Within HSE06 on r2SCAN geometries, monoclinic β-Ga2O3 (C2/m) with 8.33% of the Ga atoms replaced by Mo (3.2×10²¹ cm⁻³) (periodic array of neutral dopants, site beside 6 O, at the undoped r2SCAN lattice, no spin-orbit coupling) (remark: not checked against measurements) is found to have a share of the conduction band edge on Mo of 1.9 % and a spin splitting of the conduction band edge (minority minus majority) of 0.035 eV.
Within TASK on r2SCAN geometries, monoclinic β-Ga2O3 (C2/m) with 4.17% of the Ga atoms replaced by Mo (1.6×10²¹ cm⁻³) (periodic array of neutral dopants, site beside 6 O, at the undoped r2SCAN lattice, no spin-orbit coupling) (remark: not checked against measurements) is found to have a share of the conduction band edge on Mo of 0.8 % and a spin splitting of the conduction band edge (minority minus majority) of 0.046 eV.